Computed values

Mn2PtGe in P4/mmm | optB88-vdW | DOS within ~0.4 eV of E_F: 0.855 states/eV per atom | spin polarisation near the Fermi level: -32.35 % | maximum local spin moment: 3.018 μB
Ni2CoHf2Si4 in P3m1, #156 | PBEsol | DOS within ~0.4 eV of E_F: 0.536 states/eV per atom
ZnMgSrGe2 in I-4m2, #119, neutral Mg vacancy, 25-site supercell | PBEsol | DOS within ~0.4 eV of E_F: 0.286 states/eV per atom
Sn6Ge9Si in Cm, #8 | HSE06 | DOS within ~0.4 eV of E_F: 0.054 states/eV per atom
Ir3Rh5Co8 in P3m1, Fe substituting for Co (site 8 of 8), 4.17% Fe | r2SCAN | DOS within ~0.4 eV of E_F: 0.957 states/eV per atom | spin polarisation near the Fermi level: -29.15 % | cell spin magnetic moment: 52.38 μB | maximum local spin moment: 3.057 μB
Zn6Ag3Au2 in C2/m, #12 | HSE06 (remark: doubtful) | DOS within ~0.4 eV of E_F: 0.260 states/eV per atom
AlCu5Ni2Pt2 in C2, #5, Au at the Cu position (next to 2 Al, 6 Cu, 2 Ni and 2 Pt), 1 of 15 replaced | r2SCAN | DOS within ~0.4 eV of E_F: 0.519 states/eV per atom
Ba2F5 in Ibam, #72 | r²SCAN+SOC | DOS within ~0.4 eV of E_F: 0.990 states/eV per atom